Cs3F2Br in P-3m1, -3% biaxial strain in the (10-10) plane
functional: PET-OMat-S (machine-learned potential)
strain energy per atom: 5.168 meV/atom
mean in-plane normal stress in the tension-positive convention: -0.788 GPa

InGa₄P₃Sb₂ in R3m, +1.5% (0001) biaxial strain
functional: r2SCAN+D3(BJ)-ATM
strain energy per atom: 4.997 meV/atom
mean in-plane normal stress in the tension-positive convention: 2.131 GPa